PET-MAD (a learned potential) run on Σ = 11 (113) boundary in copper with sulfur segregated to the large-volume substitutional site in a supercell 4 times the base cell finished: segregation energy per defect = -0.201 eV, grain boundary energy = 0.267 J/m^2, GB excess volume = 0.477 angstrom
r2SCAN (our DFT code, on a learned potential's structure, coarse mesh) run on Σ5(310) W GB with B_i at site 1 finished: segregation energy per defect = -4.54 eV, grain boundary energy = -2.15 J/m^2
PET-MAD (a learned potential) run on Σ3(112) grain boundary in Mo with C at interstitial site 3 and substitutional S at the tight site, in a 2-fold supercell finished: segregation energy per defect = -0.693 eV, grain boundary energy = -0.325 J/m^2, GB excess volume = 0.625 angstrom
r2SCAN (our DFT code, relaxing) run on Σ5(210) Co GB with F_i at site 1 finished: segregation energy per defect = -1.37 eV, grain boundary energy = -0.127 J/m^2, GB excess volume = 0.948 angstrom
PET-MAD (a learned potential) run on Σ3(112) GB in Mo with interstitial S at site 2 in a 2× supercell finished: segregation energy per defect = 0.334 eV, grain boundary energy = 0.804 J/m^2, GB excess volume = 0.672 angstrom
PET-MAD (a learned potential) run on Σ3(112) twin boundary in Cu with O occupying interstitial position 1 finished: segregation energy per defect = -0.815 eV, grain boundary energy = -0.179 J/m^2, GB excess volume = 0.556 angstrom
PET-MAD (a learned potential) run on Ru(10-14) GB with S_i at site 2 and S_Ru at the large-volume site finished: segregation energy per defect = -0.874 eV, grain boundary energy = 0.537 J/m^2, GB excess volume = 0.975 angstrom
PET-MAD (a learned potential) run on Σ13(510) boundary in copper decorated with carbon at interstitial void 2 finished: segregation energy per defect = -0.558 eV, GB excess volume = 0.373 angstrom
PET-MAD (a learned potential) run on Cu Σ13(320) GB (2× supercell) with co-segregated C (interstitial site 2 and the loose substitutional site) and S (interstitial site 3) finished: segregation energy per defect = -0.64 eV, GB excess volume = 0.926 angstrom
PET-MAD (a learned potential) run on Σ5(310) copper grain boundary with co-segregated interstitial sulfur (site 1) and interstitial oxygen (site 2) finished: segregation energy per defect = -1.12 eV, grain boundary energy = -0.84 J/m^2, GB excess volume = 1.30 angstrom
PET-MAD (a learned potential) run on Σ = 7 (123) boundary in Mo with O inserted into interstice 2 finished: segregation energy per defect = -2.65 eV, grain boundary energy = -0.543 J/m^2, GB excess volume = 0.409 angstrom
r2SCAN (our DFT code, relaxing) run on Σ5(310) grain boundary in molybdenum with carbon atoms occupying interstices 1 and 2 in a 2-fold supercell finished: segregation energy per defect = -1.98 eV, GB excess volume = 0.580 angstrom
PET-MAD (a learned potential) run on Σ3(112) GB in W with interstitial H at site 1 in a 2× supercell finished: segregation energy per defect = -0.582 eV, GB excess volume = 0.125 angstrom
PET-MAD (a learned potential) run on (10-13) grain boundary in Ru, second form, with C in hole 1 and S for its tight atom finished: segregation energy per defect = -1.03 eV, grain boundary energy = -0.567 J/m^2, GB excess volume = 0.790 angstrom
LDA (VASP, on a learned potential's structure) run on Σ5(210) Rh GB with B_i at site 1 finished: segregation energy per defect = -1.39 eV, grain boundary energy = 0.297 J/m^2
PET-MAD (a learned potential) run on Σ3(112) grain boundary in Mo with S in hole 1 and O in hole 2 and O in hole 3, in a 3-fold cell finished: segregation energy per defect = -1.17 eV, GB excess volume = 0.738 angstrom